1. NaSi (space group C2/c, #15), missing silicon atom (V(Si)), Wyck. 8f, x/a = 0.06, y/b = 0.2, z/c = 0.69: HSE06 hybrid DFT (+2/+1) double donor level above the valence band 0.23 eV, (+2/+1) double donor level below the conduction band 1.45 eV, (+1/0) donor level above the valence band 0.66 eV, (+1/0) donor level below the conduction band 1.02 eV, (0/−1) acceptor level above the valence band 1.43 eV, (0/−1) acceptor level below the conduction band 0.25 eV